Calculated properties

| formula | case | theory | remark | result |
|---|---|---|---|---|
| the gas-phase ion-pair formation e⁻ + TeOF3 → TeF3⁺ + O⁻ + e⁻ | - | ωB97M-V//ωB97X-D3(BJ) | not checked against measurements | minimum energy thermochemically required for the reaction at 0 K 9.94 eV |
| zinc- and silicon-codoped wurtzite GaN, with 4.17% and 4.17% of cation sites occupied, respectively | zero stress, one Ga44Zn2Si2N48 special quasirandom structure (SQS) | HSE06 | not checked against measurements | piezoelectric coupling coefficient kt^2 1.6 % |